DFT results

formula & system & theory & remark & Zr 3d core-level shift relative to the perfect crystal [eV] \\
\hline
monoclinic zirconia & Pb$_\text{Zr}$ center, charge 0, atom: Zr with 7 O at 2.05 to 2.28 Å, 3.5 Å from the defect & PBEsol ΔSCF on r2SCAN geometries & such values missed their lab check, which had only other elements & -0.08 \\